{"formula": "a bilayer of PtSSe (S-Pt-Se from the bottom) on H-MoTe2 in AbA CaB stacking", "case": "sites lettered from the bottom, anions in capitals, strained to a common lattice", "xc": "rev-vdW-DF2", "remark": "not checked against measurements", "electrostatic potential step (vacuum above minus below) [mV]": 352.2, "interlayer shear mode of rigid layers [cm-1]": 16.4, "interlayer breathing mode of rigid layers [cm-1]": 27.0}
{"formula": "α-In2Se3 homobilayer in the AcBbA BcCaB configuration with both tetrahedrally coordinated sides at the interface", "case": "sites lettered from the bottom, anions in capitals", "xc": "rev-vdW-DF2", "remark": "not checked against measurements; a layer's own planes slip at some shifts, so it may keep its form only by symmetry", "electrostatic potential step (vacuum above minus below) [mV]": -10.5, "interlayer shear mode of rigid layers [cm-1]": 11.9, "interlayer breathing mode of rigid layers [cm-1]": 20.8, "mean electrostatic potential at the upper layer's atoms minus the lower's [mV]": -11.0}
{"formula": "antiparallel PtSe2/ZrS2 heterobilayer with AbC BaC stacking (PtSe2 on top)", "case": "sites lettered from the bottom, anions in capitals, strained to a common lattice", "xc": "rev-vdW-DF2", "remark": "not checked against measurements", "electrostatic potential step (vacuum above minus below) [mV]": -84.3, "interlayer shear mode of rigid layers [cm-1]": 13.2, "interlayer breathing mode of rigid layers [cm-1]": 30.7}
{"formula": "bilayer of WSSe (S-W-Se from the bottom) on MoSSe (S-Mo-Se from the bottom) in AbA AcA stacking", "case": "sites lettered from the bottom, anions in capitals, strained to a common lattice", "xc": "optB86b-vdW", "remark": "not checked against measurements", "electrostatic potential step (vacuum above minus below) [mV]": 1442.4}
{"formula": "HfSe2 (top)/GaSe (bottom) bilayer with antiparallel orientation and AbbA AcB stacking", "case": "sites lettered from the bottom, anions in capitals, strained to a common lattice", "xc": "rev-vdW-DF2", "remark": "not checked against measurements", "electrostatic potential step (vacuum above minus below) [mV]": -114.0}
{"formula": "4-layer stack of H-MoTe2 in AbA CaC AbA BcB stacking", "case": "sites lettered from the bottom, anions in capitals", "xc": "HSE06-D3(BJ) on r²SCAN+rVV10 geometries", "remark": "not checked against measurements", "electrostatic potential step (vacuum above minus below) [mV]": -53.3, "out-of-plane 2D polarization (positive upward) [pC/m]": -0.472}
{"formula": "parallel bilayer of SnSe2 on GaSe in AbbA AbC stacking", "case": "sites lettered from the bottom, anions in capitals, strained to a common lattice", "xc": "HSE06-D3(BJ) on r²SCAN+rVV10 geometries", "remark": "not checked against measurements", "electrostatic potential step (vacuum above minus below) [mV]": -32.3}
{"formula": "0°-aligned SnSe2-on-ZrSe2 heterobilayer with AbC-BcA stacking order", "case": "sites lettered from the bottom, anions in capitals, strained to a common lattice", "xc": "HSE06-D3(BJ) on r²SCAN+rVV10 geometries", "remark": "not checked against measurements", "electrostatic potential step (vacuum above minus below) [mV]": -61.9}
{"formula": "CdBr2 (top)/InSe (bottom) bilayer with antiparallel orientation and AbbA BaC stacking", "case": "sites lettered from the bottom, anions in capitals, strained to a common lattice", "xc": "HSE06-D3(BJ) on r²SCAN+rVV10 geometries", "remark": "not checked against measurements", "electrostatic potential step (vacuum above minus below) [mV]": 60.7}
{"formula": "antiparallel bilayer of GaSe-type AlS on H-MoTe2 in AbA BaaB stacking", "case": "sites lettered from the bottom, anions in capitals, strained to a common lattice", "xc": "optB86b-vdW", "remark": "not checked against measurements", "electrostatic potential step (vacuum above minus below) [mV]": 37.8, "interlayer shear mode of rigid layers [cm-1]": 18.2, "interlayer breathing mode of rigid layers [cm-1]": 33.9}
{"formula": "anti-aligned HfS2 bilayer in the AbC AcB registry", "case": "at +4% biaxial strain, sites lettered from the bottom, anions in capitals", "xc": "HSE06-D3(BJ) on r²SCAN+rVV10 geometries", "remark": "not checked against measurements", "electrostatic potential step (vacuum above minus below) [mV]": -10.0}
{"formula": "antiparallel bilayer of HfS2 on ZrS2 in AbC CbA stacking", "case": "sites lettered from the bottom, anions in capitals, strained to a common lattice", "xc": "HSE06-D3(BJ) on r²SCAN+rVV10 geometries", "remark": "not checked against measurements", "electrostatic potential step (vacuum above minus below) [mV]": 22.9}
{"formula": "parallel-stacked bilayer WS2 in AbA BcB registry", "case": "under a vertical pressure of 8 GPa, sites lettered from the bottom, anions in capitals", "xc": "rev-vdW-DF2", "remark": "not checked against measurements", "electrostatic potential step (vacuum above minus below) [mV]": -148.8, "interlayer shear mode of rigid layers [cm-1]": 33.9, "interlayer breathing mode of rigid layers [cm-1]": 58.8, "splitting of the top two valence bands at K [meV]": 180, "mean electrostatic potential at the upper layer's atoms minus the lower's [mV]": -147.2}
{"formula": "stack of α-In2Se3-type Ga2Se3 (fourfold side up), α-In2Se3-type Ga2Se3 (fourfold side down) and α-In2Se3-type Ga2Se3 (fourfold side down) (bottom to top) in AcBbA BcCaB CaAbC stacking", "case": "sites lettered from the bottom, anions in capitals", "xc": "DFT (LDA)", "remark": "not checked against measurements; rough, as the gap is nearly or fully closed", "electrostatic potential step (vacuum above minus below) [mV]": -794.3, "out-of-plane 2D polarization (positive upward) [pC/m]": -7.033}
{"formula": "5-layer stack of BN in Ab Bc Ca Ac Cb stacking", "case": "sites lettered from the bottom, anions in capitals", "xc": "HSE06-D3(BJ) on r²SCAN+rVV10 geometries", "remark": "not checked against measurements", "electrostatic potential step (vacuum above minus below) [mV]": 346.4, "out-of-plane 2D polarization (positive upward) [pC/m]": 3.067}
{"formula": "bilayer of H-WSTe (Te-W-S from the bottom) on WSe2 midway between AbA BcB and AbA CaC stacking", "case": "sites lettered from the bottom, anions in capitals, strained to a common lattice", "xc": "HSE06-D3(BJ) on r²SCAN+rVV10 geometries", "remark": "not checked against measurements", "electrostatic potential step (vacuum above minus below) [mV]": -1448.0}